- VSiO(PO4)2 (P4/ncc): r²SCAN+U rms displacement at 298 K (V, c) 0.086 Å, rms displacement at 298 K (V, perpendicular to c) 0.064 Å, rms displacement at 298 K (Si, c) 0.067 Å, rms displacement at 298 K (Si, perpendicular to c) 0.079 Å, rms displacement at 298 K (P, c) 0.081 Å, rms displacement at 298 K (P, perpendicular to c) 0.069 Å
- tetragonal ordered AlSb0.5As0.5 (#115): r²SCAN+rVV10 rms displacement at 298 K (Al, c) 0.098 Å, rms displacement at 298 K (Al, perpendicular to c) 0.099 Å, rms displacement at 298 K (Sb, c) 0.091 Å, rms displacement at 298 K (Sb, perpendicular to c) 0.093 Å, rms displacement at 298 K (As, c) 0.093 Å, rms displacement at 298 K (As, perpendicular to c) 0.091 Å
- BaCaFe4O8 (P-31m): r²SCAN+U rms displacement at 298 K (Ba, c) 0.087 Å, rms displacement at 298 K (Ba, perpendicular to c) 0.115 Å, rms displacement at 298 K (Ca, c) 0.072 Å, rms displacement at 298 K (Ca, perpendicular to c) 0.084 Å, rms displacement at 298 K (Fe, c) 0.081 Å, rms displacement at 298 K (Fe, perpendicular to c) 0.074 Å
- monoclinic SrMg3Si2 (#12): r2SCAN rms displacement at 298 K (Si, a) 0.094 Å, rms displacement at 298 K (Si, b) 0.093 Å, rms displacement at 298 K (Si, c) 0.096 Å
- O3-potassium chromite: r²SCAN+U rms displacement at 298 K (K, c) 0.087 Å, rms displacement at 298 K (K, perpendicular to c) 0.087 Å, rms displacement at 298 K (Cr, c) 0.060 Å, rms displacement at 298 K (Cr, perpendicular to c) 0.055 Å, rms displacement at 298 K (O, c) 0.069 Å, rms displacement at 298 K (O, perpendicular to c) 0.067 Å
- SnRuSbO6 (P42nm): r2SCAN rms displacement at 298 K (Sn, c) 0.048 Å, rms displacement at 298 K (Sn, perpendicular to c) 0.056 Å, rms displacement at 298 K (Ru, c) 0.044 Å, rms displacement at 298 K (Ru, perpendicular to c) 0.050 Å, rms displacement at 298 K (Sb, c) 0.046 Å, rms displacement at 298 K (Sb, perpendicular to c) 0.052 Å
- orthorhombic lanthanum borate: r2SCAN rms displacement at 298 K (O, a) 0.101 Å, rms displacement at 298 K (O, b) 0.085 Å, rms displacement at 298 K (O, c) 0.087 Å
- rhombohedral HgIn (#166): r2SCAN rms displacement at 298 K (Hg, c) 0.180 Å, rms displacement at 298 K (Hg, perpendicular to c) 0.222 Å, rms displacement at 298 K (In, c) 0.183 Å, rms displacement at 298 K (In, perpendicular to c) 0.232 Å
- ZnMnAl4Se8 (C2): r2SCAN rms displacement at 298 K (Al, a) 0.105 Å, rms displacement at 298 K (Al, b) 0.100 Å, rms displacement at 298 K (Al, c) 0.103 Å, rms displacement at 298 K (Se, a) 0.105 Å, rms displacement at 298 K (Se, b) 0.105 Å, rms displacement at 298 K (Se, c) 0.103 Å
- Ba2MnO3 (C2/c): r²SCAN+U rms displacement at 298 K (Ba, a) 0.102 Å, rms displacement at 298 K (Ba, b) 0.086 Å, rms displacement at 298 K (Ba, c) 0.088 Å, rms displacement at 298 K (Mn, a) 0.092 Å, rms displacement at 298 K (Mn, b) 0.079 Å, rms displacement at 298 K (Mn, c) 0.083 Å
- Cs3Sr2USe6 (C2/m): r²SCAN+rVV10 rms displacement at 298 K (U, a) 0.088 Å, rms displacement at 298 K (U, b) 0.087 Å, rms displacement at 298 K (U, c) 0.093 Å, rms displacement at 298 K (Se, a) 0.111 Å, rms displacement at 298 K (Se, b) 0.111 Å, rms displacement at 298 K (Se, c) 0.111 Å
- tetragonal CrSnAsO6 (#102): r²SCAN+U rms displacement at 298 K (Cr, c) 0.047 Å, rms displacement at 298 K (Cr, perpendicular to c) 0.054 Å, rms displacement at 298 K (Sn, c) 0.046 Å, rms displacement at 298 K (Sn, perpendicular to c) 0.054 Å, rms displacement at 298 K (As, c) 0.044 Å, rms displacement at 298 K (As, perpendicular to c) 0.051 Å